SiAsS (space group P-1), sheet, 4 layers by HLE17 (remark: doubtful: the cell may not be fully relaxed) -> hole mass (harmonic mean over directions) 1.806 m_e
In3Ga2P5 (space group C2) by r²SCAN -> hole mass (harmonic mean over directions) 0.197 m_e